Computed values

compound; case; theory; distance from the Gd atom to its nearest neighbour, O (charge +1) [Å]; displacement of the Gd atom from the lattice site (charge +1) [Å]; distance from the Gd atom to its nearest neighbour, O (charge 0) [Å]; displacement of the Gd atom from the lattice site (charge 0) [Å]; distance from the Gd atom to its nearest neighbour, O (charge -1) [Å]; displacement of the Gd atom from the lattice site (charge -1) [Å]
tetragonal GeO2; Gd-on-Ge substitution; HSE06 hybrid DFT; 2.05; 0.45; 2.06; 0.39; 2.10; 0.31